Simulation summary

| Compound | Space group | System | Theory | Result | lab value |
|---|---|---|---|---|---|
| post-perovskite NaZnF₃ | - | - | r2SCAN | total magnetic moment per atom 0.00 Bohr magnetons per atom | - |
| Cs2Cu2PdO4 | P21/m | - | r2SCAN | formation energy -0.97 eV per atom | - |
| SrRu₃Ir₃As₄ | P-6m2 | - | PBE | elastic shear modulus 80 GPa; E 212 GPa | - |
| Be(BF₄)F | P2₁2₁2₁ | - | DD-r2SCANH | calculated VBM–CBM gap 15.80 eV | - |
| BaLaCuTe₃ | Cmcm | - | PBE | total magnetic moment per atom 0.00 Bohr magnetons per atom | - |
| K₂PdCl₆ | P4/mnc | - | PBE | crystal density 2.64 g/cm³; decomposition energy ΔEd (compound minus competing phases) -93 meV per atom; cohesion energy 2.76 eV per atom | - |
| KCr₄S₈ | P-6m2 | - | PBEsol | crystal density 3.16 g/cm³ | - |
| AcAlF₆ | R-3m | - | r2SCAN0 | atomic volume 12.0 Å^3/atom | - |
| K₂TlBi | Fm-3m | - | HSE06 with spin-orbit coupling | HSE06 energy gap without minus with spin-orbit interaction 0.75 eV | - |
| B2 ScCu | Pm-3m | compare: mixture | RPBE against the same mixture | E_RPBE(compound) − E_RPBE(competing-phase mixture) -40 meV per atom | - |
| ThFeC | P4₂/mmc | - | r2SCAN | largest atomic magnetic moment 2.00 Bohr magnetons; unsigned degree of spin polarisation at EF 0.0 % | - |
| CuFeI₄ | I222 | - | r2SCAN+rVV10 | total magnetic moment per atom 0.00 Bohr magnetons per atom | - |
| InCl | Pnma | - | PBE | crystal density 3.99 g/cm³; decomposition energy ΔEd (compound minus competing phases) 4 meV per atom; cohesion energy 2.73 eV per atom | InCl (P213): density = 4180 kg/m³ (298 K), cohesive energy = 2.95 eV per atom |
| MnNb₄N₅ | Pmm2 | - | r2SCAN | formation energy -1.15 eV per atom | - |
| Li₄Mo₃O₈ | R3m | - | PBE | atomic volume 9.8 Å^3/atom | - |
| MgMn3C | Pm-3m | - | PBE | formation energy 0.04 eV per atom | - |
| CrVO₃ | R32 | - | r2SCAN+U | atomic volume 9.9 Å^3/atom | - |
| nevskite (BiSe) | P-3m1 | - | r2SCAN+rVV10 | crystal density 7.96 g/cm³; decomposition energy ΔEd (compound minus competing phases) 5 meV per atom; cohesion energy 2.98 eV per atom; DOS at EF 0.06 per eV per atom | density = 7.98 g/cm³ |
| RhVO₄ | P2/c | - | r2SCAN | crystal density 6.11 g/cm³; cohesion energy 5.40 eV per atom; DOS at EF 0.073 per eV per atom | - |
| LiGa₂BrCl₆ | P1 | - | r2SCAN+rVV10 | crystal density 2.78 g/cm³; cohesion energy 3.18 eV per atom | - |
| LiBeBN₂ | P3m1 | - | r2SCAN | total magnetic moment per atom 0.00 Bohr magnetons per atom | - |
| K₂NiCl₆ | P6₃mc | - | HSE06 | calculated VBM–CBM gap 1.81 eV | - |
| LiFeF₄ | I-4 | - | r2SCAN+U | atomic volume 24.2 Å^3/atom | - |
| Fr₂SeBr₆ | Fm-3m | - | r2SCAN+rVV10 | formation energy -1.08 eV per atom | - |
| Cs₂AgScI₆ | Fm-3m | - | HSE06 | calculated minimum direct energy gap 3.11 eV | - |
| HgPt(CN)₂ | Pmn2₁ | - | r2SCAN, on the structure from r2SCAN+rVV10 | high-frequency dielectric constant calculated with r2SCAN 7.15 | - |
| Li₃Sc₃Te₂O₁₂ | R3 | - | HSE06 | calculated minimum direct energy gap 4.99 eV | - |
| PdGa₂S₄ | C2/m | - | HSE06 | calculated minimum direct energy gap 2.06 eV | - |
| MoO(OH)₂ | Cc | - | r2SCAN+D4 | largest atomic magnetic moment 0.87 Bohr magnetons; magnetisation μ0M 0.00 T; FM stabilisation energy against the most favourable competing order -169 meV per magnetic atom | - |
| MnO | I4cm | - | r2SCAN+U | crystal density 3.95 g/cm³ | MnO (manganosite, cubic, Fm-3m): density = 5.37 g/cm³ |
| BaGdCuTe₃ | Cmcm | - | r2SCAN | total magnetic moment per atom 0.00 Bohr magnetons per atom | - |
| HfSiPS₂ | P-3m1 | - | r2SCAN+rVV10 | crystal density 4.67 g/cm³; decomposition energy ΔEd (compound minus competing phases) 6 meV per atom; cohesion energy 5.39 eV per atom | - |